{"formula": "ScHfSn", "sg": "P4/nmm", "xc": "v2-sregTM", "computed energy band gap [eV]": 0.00}
{"formula": "Sc3Al", "sg": "Pm-3m, #221", "xc": "GW (G0W0@PBEsol)", "computed energy band gap [eV]": 0.00}
{"formula": "WMo2O8", "sg": "P-3m1, #164", "case": "biaxially strained by +3% in the (001) plane", "xc": "HSE06", "computed energy band gap [eV]": 0.00}
{"formula": "MnNi2In3", "sg": "P4/mmm, #123", "case": "at a pressure of 3 GPa", "xc": "HSE06", "computed energy band gap [eV]": 0.00}
{"formula": "rock-salt GeS", "sg": "Fm-3m", "xc": "AM05", "computed energy band gap [eV]": 0.00, "measured": "GeS (orthorhombic distorted rocksalt, Pnma): band gap = 1.7 eV"}
{"formula": "Mg6SnO8", "sg": "Fm-3m", "case": "+1.5% biaxial strain in the (001) plane", "xc": "r²SCAN0", "computed energy band gap [eV]": 6.61}
{"formula": "InPS3Se", "sg": "P1", "xc": "DD-RSH-CAM", "computed energy band gap [eV]": 3.67}
{"formula": "lead zirconium oxide (PbZrO3)", "sg": "R-3c, #167", "xc": "revTPSS", "computed energy band gap [eV]": 2.72}